Relaxed structures from a DFT study of these cases:
- the reaction Al(acac)* + F* + Hacac(g) → Al(acac)2* + HF(g) at a top Al atom (originally bonded to 3 F and 3 O) on fluorinated α-Al2O3(0001), with 10.2 F per nm²
- the reaction Al(acac)2* + F* → Al vacancy + AlF(acac)2(g) at a top Al atom (originally bonded to 3 F and 3 O) on fluorinated α-Al2O3(0001), with 10.2 F per nm²
- the reaction Al* + 3 F* → Al vacancy + AlF3(g) at a top Al atom (originally bonded to 3 F and 3 O) on fluorinated α-Al2O3(0001), with 10.2 F per nm²
- the reaction Al* + 3 F* + 2 Hacac(g) → Al vacancy + AlF(acac)2(g) + 2 HF(g) at a top Al atom (originally bonded to 3 F and 3 O) on fluorinated α-Al2O3(0001), with 10.2 F per nm²
- the reaction Al(acac)* + F* + Sn(acac)2(g) → Al(acac)2* + SnF(acac)(g) at a top Al atom (originally bonded to 3 F and 3 O) on fluorinated α-Al2O3(0001), with 10.2 F per nm²
- the reaction Al* + 3 F* + 2 Sn(acac)2(g) → Al vacancy + AlF(acac)2(g) + 2 SnF(acac)(g) at a top Al atom (originally bonded to 3 F and 3 O) on fluorinated α-Al2O3(0001), with 10.2 F per nm²
- a top Al atom (originally bonded to 3 F and 3 O) carrying 1 acac (the surface has 1 F fewer) on fluorinated α-Al2O3(0001), with 10.2 F per nm²
- a top Al atom (originally bonded to 3 F and 3 O) carrying 2 acac (the surface has 2 F fewer) on fluorinated α-Al2O3(0001), with 10.2 F per nm²

They can include metastable forms and reference structures, such as a clean host or a free molecule. Learned potentials proposed many of the starting structures, and made any amorphous part.

A slab (Al56C10F26H14O74), relaxed in r2SCAN+rVV10 with the first 42 atoms held:
180
Lattice="12.5758 0 0 -6.2879 10.891 0 0 0 30" pbc="T T F"
F 8.126 1.446 6.001
F 3.639 3.002 6.001
F -0.848 4.56 6
F 7.23 6.113 6.001
F 2.74 7.672 6
F -1.755 9.225 6
F 6.331 10.783 6
Al 0.031 0.167 7.603
Al 8.114 1.724 7.604
Al 3.624 3.28 7.603
Al -0.867 4.836 7.604
Al 7.217 6.391 7.604
Al 2.726 7.947 7.604
Al -1.766 9.503 7.603
F 8.436 0.029 8.319
F 3.944 1.584 8.319
F -0.547 3.14 8.318
F 7.538 4.697 8.318
F 3.046 6.253 8.318
F -1.445 7.808 8.318
F 6.639 9.364 8.318
O 11.106 0.622 8.385
O 1.325 1.072 8.357
O 6.614 2.178 8.385
O 9.409 2.628 8.357
O 2.123 3.734 8.385
O 4.918 4.184 8.357
O -2.368 5.29 8.385
O 0.427 5.74 8.357
O 5.716 6.846 8.385
O -4.065 7.295 8.357
O 1.225 8.402 8.385
O 4.02 8.852 8.357
O -3.267 9.957 8.384
O -0.472 10.407 8.357
Al 5.508 1.033 9.221
Al 1.017 2.589 9.221
Al 9.102 4.145 9.221
Al 4.61 5.701 9.221
Al 0.118 7.257 9.221
Al -4.372 8.813 9.221
Al 3.712 10.369 9.221
Al 2.67 0.476 9.54
Al 10.747 2.03 9.536
Al 1.765 5.134 9.546
Al -2.729 6.693 9.541
Al 5.359 8.245 9.537
Al 0.867 9.809 9.539
Al 6.254 3.581 9.551
O 4.296 0.112 10.47
O 6.814 0.524 10.497
O 9.614 0.905 10.467
O -0.205 1.674 10.456
O 2.326 2.085 10.486
O 5.128 2.455 10.483
O 7.884 3.222 10.472
O 10.41 3.643 10.49
O 0.623 4.014 10.477
O 3.388 4.779 10.464
O 5.918 5.195 10.477
O 8.716 5.569 10.476
O -1.11 6.339 10.47
O 1.419 6.748 10.479
O 4.222 7.12 10.463
O 6.989 7.886 10.462
O -3.063 8.308 10.487
O -0.274 8.687 10.472
O 2.495 9.441 10.463
O 5.022 9.856 10.475
O -4.754 10.236 10.461
Al 0.024 0.018 11.262
Al 8.093 1.571 11.311
Al 3.608 3.128 11.322
Al -0.89 4.686 11.307
Al 7.19 6.224 11.301
Al 2.71 7.77 11.285
Al -1.784 9.357 11.284
Al 0.9 2.606 11.828
Al 8.955 4.17 11.829
Al 4.469 5.688 11.826
Al -0.02 7.249 11.812
Al -4.491 8.797 11.807
Al 3.586 10.343 11.795
Al 5.391 1.062 11.857
O 8.392 0.167 12.626
O 11.181 0.477 12.585
O 1.074 0.944 12.623
O 9.208 2.522 12.647
O 2.189 3.62 12.636
O 4.702 4.057 12.636
O 0.195 5.61 12.635
O 5.77 6.729 12.624
O 8.305 7.156 12.637
O 1.269 8.297 12.599
O 3.806 8.692 12.626
O 6.574 9.453 12.626
O -3.207 9.857 12.619
O 3.867 1.677 12.657
O 6.712 2.051 12.686
O -0.63 3.226 12.679
O 7.445 4.796 12.661
O -2.304 5.152 12.675
O 2.954 6.359 12.66
O -1.519 7.922 12.671
O -0.683 10.29 12.701
Al 10.782 2.048 13.423
Al 2.668 0.57 13.539
Al 0.976 9.919 13.486
Al 1.806 5.209 13.636
Al -2.675 6.791 13.619
Al 5.436 8.316 13.557
Al 6.302 3.65 13.67
Al 3.528 3.116 13.927
Al -0.956 4.67 13.92
Al 7.11 6.237 13.888
Al 2.589 7.8 13.866
Al -1.896 9.342 13.874
Al 6.192 10.807 13.852
Al 8.098 1.6 13.96
F 6.985 0.406 14.7
O 2.423 1.977 14.722
F 5.08 2.744 14.748
F 8.705 5.692 14.701
O 1.487 6.704 14.746
O 6.793 7.773 14.735
O 2.26 9.362 14.661
O 5.058 9.704 14.706
F -2.273 10.827 14.723
O -0.44 1.43 14.82
O 7.716 3.106 14.833
F 0.579 4.292 14.75
O 3.179 4.656 14.775
O 6.014 5.138 14.77
O -1.316 6.206 14.795
F 4.155 7.227 14.813
O -3.025 8.259 14.75
F -0.362 8.857 14.841
O 9.656 1.067 14.868
O 10.535 3.501 14.9
O -4.878 10.562 14.911
Al 4.486 5.542 15.478
Al -0.022 7.167 15.459
Al -4.559 8.818 15.459
Al 3.583 10.183 15.516
Al 1.172 1.379 15.739
Al 8.914 4.017 15.726
Al 10.856 2.007 16.024
O -0.054 2.531 16.853
O 3.261 8.952 16.872
O 10.737 0.389 17.023
F 9.574 2.733 16.993
F 8.662 5.011 17.037
H -0.95 4.99 17.087
F 4.435 5.658 17.132
F 0.001 7.404 17.1
F -4.624 8.925 17.113
O 2.106 1.183 17.284
C 0.426 3.47 17.64
H 4.574 2.168 17.697
C 2.503 2.205 17.944
C -0.486 4.58 17.987
C 1.717 3.366 18.114
C 3.366 8.882 18.128
C 10.783 0.15 18.324
H 1.772 7.548 18.439
C 3.864 2.114 18.53
H 0.024 5.379 18.515
H 3.369 6.814 18.459
H -1.317 4.213 18.596
H 2.124 4.185 18.688
C 2.797 7.685 18.793
C 3.985 9.9 18.88
H 4 1.136 18.993
H -0.098 1.245 18.996
H 10.954 2.146 19.039
C 11.409 1.17 19.207
H 4.08 2.919 19.228
H 2.828 7.763 19.878
H 4.058 9.781 19.95
H 11.279 0.895 20.25

A slab (Al56C10F26H14O74), relaxed in r2SCAN+rVV10 with the first 42 atoms held:
180
Lattice="12.5758 0 0 -6.2879 10.891 0 0 0 30" pbc="T T F"
F 8.126 1.446 6.001
F 3.639 3.002 6.001
F -0.848 4.56 6
F 7.23 6.113 6.001
F 2.74 7.672 6
F -1.755 9.225 6
F 6.331 10.783 6
Al 0.031 0.167 7.603
Al 8.114 1.724 7.604
Al 3.624 3.28 7.603
Al -0.867 4.836 7.604
Al 7.217 6.391 7.604
Al 2.726 7.947 7.604
Al -1.766 9.503 7.603
F 8.436 0.029 8.319
F 3.944 1.584 8.319
F -0.547 3.14 8.318
F 7.538 4.697 8.318
F 3.046 6.253 8.318
F -1.445 7.808 8.318
F 6.639 9.364 8.318
O 11.106 0.622 8.385
O 1.325 1.072 8.357
O 6.614 2.178 8.385
O 9.409 2.628 8.357
O 2.123 3.734 8.385
O 4.918 4.184 8.357
O -2.368 5.29 8.385
O 0.427 5.74 8.357
O 5.716 6.846 8.385
O -4.065 7.295 8.357
O 1.225 8.402 8.385
O 4.02 8.852 8.357
O -3.267 9.957 8.384
O -0.472 10.407 8.357
Al 5.508 1.033 9.221
Al 1.017 2.589 9.221
Al 9.102 4.145 9.221
Al 4.61 5.701 9.221
Al 0.118 7.257 9.221
Al -4.372 8.813 9.221
Al 3.712 10.369 9.221
Al 2.67 0.477 9.54
Al 10.747 2.03 9.536
Al 1.765 5.134 9.547
Al -2.729 6.693 9.54
Al 5.359 8.245 9.537
Al 0.867 9.809 9.539
Al 6.253 3.581 9.551
O 4.296 0.112 10.471
O 6.814 0.524 10.497
O 9.614 0.905 10.467
O -0.205 1.674 10.457
O 2.326 2.085 10.487
O 5.127 2.455 10.484
O 7.883 3.222 10.472
O 10.41 3.643 10.49
O 0.623 4.014 10.478
O 3.387 4.779 10.464
O 5.917 5.194 10.477
O 8.716 5.569 10.475
O -1.11 6.339 10.47
O 1.419 6.749 10.48
O 4.222 7.12 10.463
O 6.989 7.886 10.462
O -3.063 8.308 10.487
O -0.274 8.687 10.472
O 2.495 9.441 10.463
O 5.022 9.857 10.476
O -4.753 10.236 10.461
Al 0.024 0.018 11.262
Al 8.092 1.57 11.31
Al 3.607 3.128 11.325
Al -0.89 4.686 11.308
Al 7.189 6.224 11.299
Al 2.71 7.77 11.285
Al -1.784 9.357 11.284
Al 0.9 2.606 11.829
Al 8.954 4.169 11.828
Al 4.468 5.688 11.827
Al -0.019 7.248 11.812
Al -4.491 8.798 11.807
Al 3.587 10.344 11.795
Al 5.39 1.062 11.858
O 8.392 0.167 12.625
O 11.182 0.479 12.586
O 1.074 0.946 12.626
O 9.207 2.522 12.645
O 2.189 3.619 12.64
O 4.701 4.057 12.636
O 0.196 5.61 12.634
O 5.769 6.73 12.622
O 8.305 7.155 12.635
O 1.268 8.298 12.601
O 3.806 8.694 12.627
O 6.573 9.454 12.624
O -3.206 9.857 12.619
O 3.865 1.677 12.66
O 6.711 2.051 12.685
O -0.63 3.225 12.681
O 7.444 4.797 12.659
O -2.305 5.15 12.673
O 2.954 6.359 12.66
O -1.518 7.922 12.669
O -0.682 10.289 12.703
Al 10.779 2.048 13.424
Al 2.668 0.568 13.544
Al 0.977 9.92 13.486
Al 1.807 5.208 13.637
Al -2.674 6.79 13.614
Al 5.436 8.317 13.556
Al 6.301 3.651 13.668
Al 3.528 3.115 13.933
Al -0.955 4.668 13.922
Al 7.108 6.237 13.885
Al 2.59 7.8 13.867
Al -1.896 9.341 13.873
Al 6.193 10.809 13.852
Al 8.097 1.601 13.958
F 6.987 0.406 14.701
O 2.427 1.975 14.734
F 5.083 2.744 14.747
F 8.703 5.69 14.7
O 1.486 6.705 14.746
O 6.792 7.773 14.732
O -3.025 8.257 14.747
O 2.26 9.363 14.665
O 5.06 9.705 14.706
F -2.271 10.825 14.725
O -0.437 1.429 14.831
O 7.717 3.109 14.829
F 0.58 4.295 14.754
O 3.181 4.657 14.777
O 6.014 5.138 14.768
O -1.322 6.205 14.788
F 4.156 7.228 14.809
F -0.365 8.854 14.849
O 9.659 1.068 14.862
O 10.536 3.5 14.9
O -4.875 10.557 14.901
Al -0.029 7.161 15.448
Al 4.489 5.544 15.48
Al -4.558 8.816 15.456
Al 3.586 10.185 15.516
Al 1.174 1.372 15.743
Al 8.915 4.024 15.716
Al 10.857 2.011 16.025
O -0.036 2.535 16.866
O 3.283 8.943 16.87
O 10.717 0.4 17.03
F 9.562 2.73 16.983
F 8.68 5.01 17.039
F 4.446 5.677 17.131
F -0.002 7.367 17.098
F -4.621 8.909 17.11
O 2.071 1.077 17.284
H -0.107 5.418 17.726
C 0.433 3.372 17.764
H 4.545 1.932 17.914
H -1.483 4.338 17.935
C 2.463 2.026 18.047
C 3.341 8.892 18.13
C -0.437 4.487 18.2
C 10.698 0.191 18.337
C 1.703 3.189 18.278
H 1.793 7.495 18.407
H 3.416 6.83 18.495
C 3.785 1.832 18.696
C 2.798 7.682 18.793
C 3.892 9.944 18.89
H 10.84 2.213 19.006
H 2.093 3.935 18.955
H 3.858 0.812 19.075
H -0.224 1.29 19.089
C 11.27 1.236 19.228
H -0.347 4.649 19.275
H 3.984 2.56 19.478
H 2.785 7.78 19.876
H 3.914 9.848 19.965
H 11.07 0.991 20.267
